DFT results

amorphous HfO2 with 6.7 OH per nm², band of the symmetric Hf-O stretch of OH bonded to two Hf (mixed with the Hf-O stretch of OH bonded to Hf; one mode per cell), 1.2 nm² cell by r2SCAN+rVV10 (remark: one small patch, and a learned potential made the glass; less sure, as it couples to atoms that were held) → proportion of the band due to the named motion 40 %
OH-terminated amorphous SiO$_{2}$ (4.1 OH nm⁻²), band of the torsion of CH3 bonded to C (mixed with the Hf-N stretch of N bonded to two C and Hf; one mode per cell) at the reacting site before the step (O)2Hf(NEtMe)2* + H2O → (O)2Hf(NEtMe)(OH)* + HNEtMe (earlier: Hf(NEtMe)4 binds at O-H and loses NEtMe as HNEtMe, then the grafted group loses NEtMe as HNEtMe to another O-H), simulation cell of 1.5 nm² by r2SCAN+rVV10 (remark: one small patch, and a learned potential made the glass; less sure, as it couples to atoms that were held) → proportion of the band due to the named motion 44 %